Calculated properties

With SevenNet-l3i5 (machine-learned potential), we obtain for monoclinic BiSbGe2O7 (C2) (remark: doubtful: the cell and its end members may not have kept one structure) an energy of mixing from Bi2Ge2O7 and Sb2Ge2O7 in the C2/m structure of -6.201 meV/atom.